## ScMgB4 (Pmma)
DFT (r2SCAN) results
magnetization M: 0.0 μB per atom

## YSc2Se3 (P-3m1, #164)
DFT (PBEsol) results
logarithmic average phonon frequency ω_log: 11.9 meV
λL (clean limit): 48 nm
clean-limit coherence length: 79 nm
superconducting gap variation over the Fermi surface: 64 %
λep⟨(ħω)²⟩: 181 meV²